Simulation summary

LAK on r2SCAN geometries run on amorphous InGaZnO4 of low density (4.75 g/cm³), O atom (bonded to 2 In and 1 Zn; 3.95 Å from the defect) at an O vacancy holding one H (charge -1; as H on metal; the missing O was bonded to 1 In, 1 Ga and 1 Zn; nearest metals Zn at 1.6 Å, Ga at 2.0 Å, In at 2.5 Å, Ga at 3.2 Å and Zn at 3.7 Å) (remark: such values missed their lab check; a learned potential made the glass; metals trap two of the electrons, and in HSE06 such forms are almost never as stable as charge +1) finished: ¹⁷O C_Q = 4.11 MHz
HSE06 ΔSCF on r2SCAN+rVV10 geometries run on a-SiO2 (4.1 OH/nm²), surface Si atom (bonded to 3 O, and to C of the adsorbate; 3.5 Å below the adsorbate-free surface's top heavy atom) beside reacted AlMe2(OiPr) (split into C4H10AlO (on O) and CH3 (on Si)), surface coverage 0.69 nm⁻² (remark: its lab check passed, but had no case like this; one small patch, and a learned potential made the glass; the surface is metastable, as it has a lower form; other products may be lower) finished: BE(Si 2p3/2) relative to E_vac of the surface prior to adsorption (single-line experimental calibration) = 108.24 eV, ΔBE(Si 2p3/2) vs. the substrate peak = -0.67 eV
r2SCAN ΔSCF on r2SCAN+rVV10 geometries run on clean (0001) surface of ruthenium, surface Ru atom (bonded to 9 Ru, and to N of the adsorbate; 0.2 Å above the adsorbate-free surface's top heavy atom; one of 3 alike) beside intact adsorbed HfCp(NMe2)3, surface coverage 0.99 nm⁻² (remark: its lab check passed, but had no case like this) finished: binding energy E_b of the ruthenium 3d5/2 level with respect to the Fermi energy after calibration to one experimental line = 279.80 eV, ΔBE(Ru 3d5/2) vs. the substrate peak = -0.19 eV, Ru 3d5/2 initial-state shift vs. the substrate line = -0.19 eV, relaxation contribution to the Ru 3d5/2 chemical shift with respect to the substrate peak = 0.00 eV
LC-ωPBE-D3(BJ)/SMD//B3LYP-D4 run on HCl-mediated Mo–O bond scission in the MoO3 model cluster MoO2(OH)-OMoO2OH in water, microsolvated by 3 additional H2O, c(preassociated etchant) = 1 mol/L, entering ligand first adds to the metal center (remark: this method missed its lab check; the metal has fewer neighbors than in many solids, so may react far more easily than its film; the metal may hold too few waters; ωB97M-V's barriers on metals are below measured ones; forms with a further bridge, which can be much lower, were left out) finished: effective activation Gibbs energy at 25 °C (maximum rise above the lowest preceding minimum, reactants included) = 89.1 kJ mol⁻¹, common logarithm of the transition-state theory (TST) rate per bond per second with 1 molar pre-associated etchant at 25 °C = -2.8